Calculated properties

Task: estimate the r2SCAN result for Bi impurity in tungsten carbide [P-6m2, No. 187] (rich limits set by the pure elements or spontaneous vacancies, ignoring other compounds) (remark: this method missed its lab check).
Answer: activation energy for W-vacancy-mediated diffusion at equilibrium under W-rich conditions, referenced to the most stable site 9.75 eV, equilibrium Ea for C-vacancy-assisted diffusion from the ground-state site, W-rich 9.07 eV, equilibrium Ea for W-vacancy-assisted diffusion from the ground-state site, C-rich 9.29 eV and activation energy for C-vacancy-mediated diffusion at equilibrium under C-rich conditions, referenced to the most stable site 10.46 eV